Task: estimate the HSE06 hybrid DFT result for the C-C pair (CO–CO) in monoclinic ZrO2 in P2_1/c, no. 14 (in its lowest form at each charge) (remark: not checked against measurements).
Answer: minimum principal component of the elastic dipole tensor, charge state +2, Fermi level at the valence band maximum (positive for expansion) 2.1 eV, middle eigenvalue of the elastic dipole tensor, charge state +2, EF at the valence band maximum (positive for lattice expansion) 4.3 eV and P_max(q = +2, EF = E_VBM), largest eigenvalue of the elastic dipole tensor (positive = expansion) 9.7 eV

Q: What does RPBE//r²SCAN+rVV10 give for a rearranged form of bare monoclinic HfO2(001), after replacing 5.7 O per nm² by S (1.05 nm² cell) (remark: a rebuilt layer, which a real surface needn't reach)?
A: The vacuum-level shift ΔE_vac from the unmodified surface, with the slab-interior potential as reference is 0.88 eV.

Q: What does rev-vdW-DF2 give for the decomposition of surface-bound CH2CHCH2O to surface-bound CHCHCH2O and hydrogen adatom on Co(0001) (remark: not checked against measurements)?
A: The reaction energy at infinite separation of the adsorbed species is 0.05 eV.

Q: What does r²SCAN with HSE06 band edges give for interstitial C in zinc-blende CdS in F-43m (in the growth that favours it most, with chemical potentials relative to the elements of 0 eV for C) (remark: a lower state may be missing; not checked against measurements)?
A: The E_form at the VBM (q = +2) is 2.94 eV, the E_form at the VBM (q = +1) is 3.60 eV, the E_form at the VBM (q = 0) is 5.09 eV, the E_form at the VBM (q = -1) is 7.56 eV and the formation energy with the Fermi level at midgap is 4.66 eV.

Task: estimate the r2SCAN meta-GGA result for a Zn atom (neighbours O at 1.93, 1.93, 2.03 and 2.04 Å; nearest metal Zn at 2.82 Å; 4.08 Å from the defect) at an O vacancy holding two H (charge +1; as two H on metals; the missing O was bonded to 4 Zn; nearest metals Zn at 1.8 Å, Zn at 1.9 Å, Zn at 2.3 Å, Zn at 2.4 Å and Zn at 3.1 Å) in amorphous In-Zn-O with In:Zn = 1:5 (remark: a learned potential made the glass; the structure isn't a minimum in HSE06; the isotropic part lacks core polarization; this form is never the stable one in HSE06).
Answer: isotropic value of the ⁶⁷Zn hyperfine A tensor -7.6 MHz, smallest-magnitude principal value of the ⁶⁷Zn hyperfine tensor -3.2 MHz, ⁶⁷Zn hyperfine tensor eigenvalue of second-largest magnitude -9.3 MHz and largest-magnitude principal value of the ⁶⁷Zn hyperfine tensor -10.3 MHz

Q: What does HSE06 hybrid DFT give for the N-Al pair (N_i–Al_Ga) in gallium nitride (GaN) (charge 0, spin 1/2, about C1 symmetry, nucleus: N with 1 N at 1.36 Å, 1 Al at 1.85 Å and 1 Ga at 1.86 Å, part of the defect and with the most spin)?
A: The nitrogen-14 hyperfine interaction tensor eigenvalue closest to zero is -6.45 MHz, the intermediate-magnitude principal value of the ¹⁴N hyperfine tensor is -7.70 MHz, the principal ¹⁴N hyperfine coupling constant of largest magnitude is 83.0 MHz and the core spin-polarisation contribution to the ¹⁴N Fermi contact term is -29.8 MHz.

Task: estimate the RPBE//r²SCAN+rVV10 result for the reaction Mo(NMe2)4 → C8H23MoN4* + H* (by C-H scission; Mo(NMe2)4 = tetrakis(dimethylamido)molybdenum) on bare Cu(111) (0.88 nm² cell) (remark: not checked against measurements).
Answer: reaction energy to the adsorbed products relative to the separated reactants (annealed surface) 2.44 eV

Q: What does r2SCAN meta-GGA give for the I1 stacking fault on (0001) in Be in P6_3/mmc, no. 194 (remark: rough)?
A: The normal displacement across the fault (positive for expansion) is 0.02 angstrom.

Q: What does PBE0-D3(BJ)//ωB97X-D3(BJ) give for the gas-phase dissociative ionization e⁻ + GaMe2(SiMe3) → GaMe(SiMe3)⁺ + CH3 + 2 e⁻ (remark: not checked against measurements)?
A: The Eth (thermochemical, 0 K) is 8.45 eV.

Q: What does LAK give for an O vacancy in a stack of amorphous HfO2 between TiN(111) electrodes with 5.2 more O per nm² (7.3 Å from the electrode's outer plane at interface 1, in the amorphous HfO2, at a site bonded to 3 Hf, 8.6×10¹³ per cm²) (remark: one site in one model)?
A: The Bader charge transfer from defect to electrode, in electrons gained by the electrode is -0.08.

Task: estimate the r²SCAN+rVV10 result for the etch step (*O)3Si(OH) + H2O(g) → (*O)2Si(OH)2 + *OH (H2O breaking the Si-O back bond) on amorphous SiO2 with 4.1 OH per nm² (at a site where one Si atom starts bonded to O at 1.60, O at 1.63, O at 1.64, O at 1.64 Å, 1.45 nm² cell) (remark: one patch of a glass that a learned potential made; one site of one small amorphous model; the surface is metastable, as it has a lower form).
Answer: ZPE correction to the activation energy from the adsorbed state -0.08 eV, ZPE correction to the transition-state energy (vs. separated reactants) 0.03 eV, change in zero-point energy on adsorption, before reaction 0.11 eV and ZPE correction to the reaction energy (separated reactants → product) 0.08 eV

Task: estimate the optB88-vdW//rev-vdW-DF2 result for Mo(321): cyclo[CH2CH2CH2CH2CH2CH]* → cyclo[CH2CH2CH2CH2CHCH]* + H* (remark: not checked against measurements).
Answer: reaction energy at infinite separation of the adsorbed species -0.49 eV